Formula	Space group	System	Method	Highest power factor over relaxation time (with a coefficient of at least 100 microvolt per K, 300 K) [×10¹⁰ W/(m K² s)]
Ag₆SbAsS₆	R3	n-type carriers	HSE06 with spin–orbit coupling	8.3